Calculated properties

According to r²SCAN, Si(001) with an Ir overlayer has an interface energy per unit area of -1.72 J/m2.
At the r²SCAN+rVV10 level, F-43m ZnS(100) on Fd-3m La2Sn2O7(100) shows a shortest film–substrate distance of 1.97 Å.
According to r²SCAN, Si(110) with a NiSi overlayer has an interface energy per unit area of 1.32 J/m2.
At the r²SCAN+rVV10 level, F-43m InAs(110) on R-3m Tl2O(0001) shows an interfacial work of separation of 0.295 J/m2, a shortest film–substrate distance of 3.28 Å and an interface dipole of 0.314 eV.
At the r²SCAN+rVV10 with HSE06 band edges level, P-31m Ta2N(10-10) on P63mc ZnO(10-10) (remark: this method failed a lab check: a barrier's change between two metals on one substrate) shows an n-SBH of -0.335 eV and a p-SBH of 2.86 eV.
Experimentally, the interface of Si with Pr2O3 has a valence band offset of 1.1 eV (in size, film, XPS) and a conduction band offset of 1.1 eV (Pr2O3's edge is the higher). According to r²SCAN+rVV10 with HSE06 band edges, the Si(111)/trigonal Pr2O3(0001) interface (remark: 4f levels left out) has a valence-band offset (Si minus Pr2O3) of 3.63 eV and a conduction-band offset (Si minus Pr2O3) of -0.454 eV.
At the HSE06 with spin–orbit coupling level, In0.3125Ga0.6875As/GaAs on In0.25Al0.75As(001) shows a conduction-band offset (GaAs minus In0.3125Ga0.6875As) of 0.246 eV, a valence-band offset (In0.3125Ga0.6875As minus GaAs) of -0.0496 eV, a theoretical band gap of In0.3125Ga0.6875As of 0.801 eV and a theoretical band gap of GaAs of 0.997 eV.
According to r²SCAN+rVV10, Ni(001)/β-gallia-structured Ga2O3(010) has an interlayer distance at the interface of 1.64 Å.
According to r²SCAN+rVV10 with HSE06 band edges, the CsBr(110)/cubic CdSe(110) interface has a valence-band offset (CsBr minus CdSe) of -2.03 eV and a conduction-band offset (CsBr minus CdSe) of 2.14 eV.
According to r²SCAN with HSE06 band edges, BeTe(110) with a K overlayer (remark: this method failed a lab check: a barrier's change between two contacts on one III–V crystal; this method failed a lab check: a barrier's change between two nitrides or other such compounds on Si or Ge) has an n-SBH of 0.766 eV and a p-SBH of 1.64 eV.
At the r²SCAN level, tetragonal Sr3Sc2O6 (I4/mmm) shows a G of 55 GPa and an E-modulus of 141 GPa.
According to r²SCAN+rVV10 with HSE06 band edges, P63/mmc Ru(10-11) on R-3m Sr3P2O8(0001), fit 2 (remark: this method failed a lab check: a barrier's change between two metals on one substrate) has an n-SBH of 3.85 eV and a p-SBH of 3.68 eV.
According to r²SCAN+rVV10 with HSE06 band edges, the Y2MoO6(100)/BaSrTi2O6(110) [perovskite (100)] interface has a valence-band offset (Y2MoO6 minus BaSrTi2O6) of 0.154 eV and a conduction-band offset (Y2MoO6 minus BaSrTi2O6) of 0.180 eV.
At the r²SCAN+rVV10 level, a ZnTe(110)/MgH2(110) stack shows an interfacial work of separation of 0.340 J/m2, a shortest film–substrate distance of 1.71 Å and an interface dipole of 0.678 eV.
At the r²SCAN level, a (111)-oriented tetragonal Er2RuIr surface (P4/mmm) shows a work function of 3.66 eV.
At the r²SCAN+rVV10 level, a KBr(110)/Sc2S3(001) stack shows an interfacial work of separation of 0.503 J/m2, a shortest film–substrate distance of 2.78 Å and an interface dipole of -1.57 eV.
At the r²SCAN+rVV10 level, Ni(001)/MgAl2O4(001) shows an interlayer distance at the interface of 2.15 Å.
At the r²SCAN+rVV10 level, Pm-3m BaSnO3(110) on P63/mmc AgAlO2(10-10) shows an interfacial work of separation of 0.920 J/m2, a shortest film–substrate distance of 1.97 Å and an interface dipole of -0.758 eV.
According to r²SCAN+rVV10, a Pt(100)/hexagonal GaN(10-10) stack has a shortest film–substrate distance of 2.06 Å and an interface dipole of 0.677 eV.
According to r²SCAN, orthorhombic KYC3 (Pmmn) has a density ρ of 2.95 g/cm³, an energy relative to competing phases of 113 meV per atom and a cohesion energy of 5.71 eV/atom.
At the HSE06 with spin–orbit coupling level, the Ge/ZnCdS (43.75% Zn) heterojunction, strained to GaAs (110) shows a valence-band offset (Ge minus Zn0.4375Cd0.5625S) of 2.05 eV, a theoretical band gap of Ge of 0.711 eV and a theoretical band gap of Zn0.4375Cd0.5625S of 2.50 eV.
According to r²SCAN+rVV10, a SrSn(001)/KCl(100) stack has a shortest film–substrate distance of 3.00 Å and an interface dipole of 1.28 eV.
At the r²SCAN+rVV10 with HSE06 band edges level, the LiCl(100)/orthorhombic CsPbBr3(010) interface shows a valence-band offset (LiCl minus CsPbBr3) of -2.13 eV and a conduction-band offset (LiCl minus CsPbBr3) of 4.10 eV.
At the r²SCAN level, rhombohedral CdInSn2O6 (R3) shows an average volume per atom of 13.2 Å^3/atom.
At the r²SCAN level, amorphous ZrO2 with a W overlayer (remark: a learned potential made the glass) shows a Φm of the separated electrode of 4.29 eV and a work per unit area to separate the interface without relaxation of 3.15 J/m2.
Experimentally, Co20Al3B6 (Fm-3m) has a saturation moment per atom of 0.41 μB (Cr23C6 type). At the r²SCAN level, τ-Co20Al3B6 shows a net magnetic moment μ of 0.80 μB per atom.
At the r²SCAN+rVV10 level, a HfGeO4(112)/ZrSiO4(100) stack shows an interfacial work of separation of 2.00 J/m2, a shortest film–substrate distance of 1.82 Å and an interface dipole of 0.0935 eV.
At the r²SCAN+rVV10 with HSE06 band edges level, the CuBr(110)/rhombohedral LaAlO3(10-14) interface shows a valence-band offset (CuBr minus LaAlO3) of 2.64 eV and a conduction-band offset (CuBr minus LaAlO3) of -0.420 eV.
According to HSE06 with spin–orbit coupling, the HgCdTe (68.75% Hg)/Hg0.375Cd0.625Se0.625Te0.375 heterojunction, strained to CdTe (110) has a conduction-band offset (Hg0.375Cd0.625Se0.625Te0.375 minus Hg0.6875Cd0.3125Te) of -0.198 eV, a valence-band offset (Hg0.6875Cd0.3125Te minus Hg0.375Cd0.625Se0.625Te0.375) of 0.349 eV, a theoretical band gap of Hg0.6875Cd0.3125Te of 0.107 eV and a theoretical band gap of Hg0.375Cd0.625Se0.625Te0.375 of 0.258 eV.
At the r²SCAN level, tetragonal Mg2Ti2Cu2O (I4/mmm) shows an E_form of -0.68 eV/atom.
At the r²SCAN level, tetragonal Zn6P3N (P42/nmc) shows a density ρ of 4.97 g/cm³, an energy relative to competing phases of 114 meV per atom, a cohesion energy of 2.56 eV/atom and a Fermi-level density of states of 0.02 per eV per atom.
At the r²SCAN+rVV10 with HSE06 band edges level, P21/m V2O5(001) on R-3 SbI3(0001) shows a valence-band offset (V2O5 minus SbI3) of -2.32 eV and a conduction-band offset (V2O5 minus SbI3) of -1.68 eV.